First-principles data

amorphous SiO₂ dried to 1.4 free OH per nm², with strained Si atoms exposed, tricarbonyl(trimethylenemethane)ruthenium adsorbed, A = 1.45 nm² per cell | HSE06-D3(BJ)//r2SCAN+rVV10 (remark: not checked against measurements; one patch of a glass that a learned potential made; the slab has a lower form) | energy change on adsorption of the intact molecule (negative if bound): -0.77 eV